First-principles data

tetragonal CaLa₄Y(101) surface (P4/mmm) (10.7 Å thick) was studied in HSE, where its calculated band gap equals 0.00 eV.